Simulation summary

Q: What does RPBE give for N diffusion along the coincidence interface of Mo(110) with TiN(001) (matched at 12:10 surface cells, rotated by 26.2°, TiN strained by -1.9% and -4.1%) (remark: the same calculation in r2SCAN missed its lab check; an idealized interface)?
A: The energy of the substitutional N above the most stable state of N there is 1.00 eV and the energy of the interstitial N above the most stable state of N there is 0.00 eV.

Q: What does r²SCAN give for N diffusion in the Ru bulk (remark: this method missed its lab check)?
A: The energy of the substitutional N above the most stable state of N there is 1.59 eV and the energy of the interstitial N above the most stable state of N there is 0.00 eV.